DFT results

Task: estimate the r2SCAN meta-GGA result for wurtzite-structure GaN containing 16.7 at.% calcium and 16.7 at.% germanium relative to total cations (cell relaxed to zero stress, single Ga32Ca8Ge8N48 SQS, lowest-energy polarization inversion path found with no imposed uniformity, 48 f.u.) (remark: not checked against measurements).
Answer: barrier height for polarization switching 77.0 meV per formula unit